Computed values

yttrium scandium nitride (YScN₂) in P3̄m1, neutral N vacancy (next to 3 Sc and 3 Y), periodic cell with 48 atoms / DFT-PBEsol (remark: doubtful) / net spin moment of the cell 0.125 μB / largest spin moment on one atom 0.004 μB
calcium platinum arsenide (CaPtAs) in Pmc2₁, (1 1 0) slab, slab thickness = 7.8 Å / DFT-r2SCAN / electron affinity 3.30 eV
La2Ru2Al in Immm, (100) surface, 8.0 Å film / DFT-HSE06 / density of states within about 0.2 eV of the Fermi level 0.409 states/eV per atom
Ag9Cu in Pmmm / PET-OMat-S (machine-learned potential) / bulk modulus 89 GPa
TiGeN₂O in Cc / DFT-r2SCAN / hole mass (harmonic mean over directions) 1.929 m_e
intermetallic Ag₉ZnIn₂ in P4/mmm, neutral In vacancy, 24-atom supercell, elemental reference states / DFT-PBEsol / formation energy 1.05 eV
intermetallic Fe₃Pt₂, (001) slab, ~9 Å slab cut parallel to the {100} planes of the cubic parent structure / PBEsol+DMFT / calculated band gap 0.00 eV
intermetallic Fe₇Ni₂ in P3̄m1 / PET-OMat-S (machine-learned potential) / elastic constant C44 56.60 GPa / Poisson's ratio (Hill average) 0.319 / longitudinal speed of sound in a polycrystal 5.491 km/s / transverse speed of sound in a polycrystal 2.832 km/s / elastic Debye temperature 418.1 K
pyrite-type MgO₂, Na at the Mg position, substituted fraction x = 1/16 / MACE-MPA-0 (machine-learned potential) / substitution energy 3.39 eV
CdHg4Se2Te3 in F222, Bi substituting for Te (next to 4 Hg), 1 in 9 / DFT-HSE06 / calculated gap between filled and empty levels 0.000 eV
scandium chromium hydride (Sc₂CrH₆) in Fm3̄m, (1 1 1) slab, slab thickness = 7.5 Å / r2SCAN+rVV10 (remark: doubtful: it includes the strain energy of another functional's geometry) / surface energy 1.24 J/m²
intermetallic Ti₃InAl₂ (1 0 1) in P4/mmm, slab thickness = 8.4 Å / DFT-HSE06 / calculated band gap 0.00 eV
Cd₂Zn₆SeSTe₆ in Cm / DFT-HSE06 / formation energy -0.65 eV per atom
intermetallic SrPdZnGa in R3m, Hf at the Sr position, substituted fraction x = 1/8 / rMS-RPBEl (remark: doubtful: it includes the strain energy of another functional's geometry) / substitution energy 1.72 eV
intermetallic Mg₃Y₃Ir₂Zn in P31m / r2SCAN+SOC / density of states within about 0.4 eV of the Fermi level 0.608 states/eV per atom
Y3CuO6 in P-1, (110) surface, 5.8 Å film / DFT-PBEsol / surface energy 0.93 J/m²
In₃Ga₂As₂Sb₃ in F222, Cd at the In position (next to 4 As), substituted fraction x = 1/9 / DFT-HSE06 (remark: doubtful: it includes the strain energy of another functional's geometry) / substitution energy 0.84 eV
calcium lead tin telluride (CaPb₂SnTe₄) in P2/m / DFT-HSE06 (remark: doubtful) / mean electron effective mass 0.13 electron masses
Pt₃TeSSe₄ in P3m1, neutral antisite Te on the Se sublattice (site 4 of 4), periodic cell with 36 atoms / rVV10 / density of states within about 0.4 eV of the Fermi level 0.317 states/eV per atom
intermetallic SrMgAg in Pnma / DFT-HSE06 / density of states within about 0.4 eV of the Fermi level 0.440 states/eV per atom
scandium indium aluminum nitride (Sc₃In₂AlN₆) in P3̄m1 / PBE0-1/3 / calculated widest gap near the Fermi level 4.126 eV / calculated gap between filled and empty levels 4.126 eV
Mn5Fe2 in C2/c, (110) surface, 7.9 Å film / PET-OMat-S (machine-learned potential) / surface energy 2.93 J/m²
Hf3TaMn4 in P4/mmm, (110) surface, 10.9 Å film / DFT-r2SCAN (remark: doubtful) / work function 4.43 eV
LaAg3Sb2 in P-3m1, (10-10) surface, 12.0 Å film / mBEEF (remark: doubtful: it includes the strain energy of another functional's geometry) / surface energy 0.69 J/m²